{"formula": "first TS of W-O cleavage (WO3 cluster model WO2(OH)-OWO2OH, etching species F⁻, aqueous)", "case": "1 further explicit water, etchant at 1 mol/L, a path on which the metal first binds the new group; at this point: W-F forms and H transfer", "xc": "B3LYP-D4/C-PCM", "distance between the central W and the leaving O [Å]": 1.839, "imaginary frequency magnitude [cm^-1]": 59, "W···F distance for the bond being formed [Å]": 3.030, "angle between the incoming and leaving groups at the reaction center [°]": 76}